Calculated properties

PET-OMAD-S (machine-learned potential) gives orthorhombic Hg6S2SeTe3 (space group Pmmm, orthorhombic) (remark: without LO-TO splitting) a top zone-centre optical mode of 180 cm⁻¹. r²SCAN gives Ta4TiFe (space group C2/m) a mass per unit volume of 13.79 g cm⁻³, an average nearest-neighbor distance ⟨dNN⟩ of 2.716 angstrom, a length of lattice vector a of 10.13 angstrom, a unit cell dimension b of 3.183 angstrom, a c-axis lattice parameter of 6.554 angstrom and an angle between the a and c axes of the conventional cell of 109.5 deg.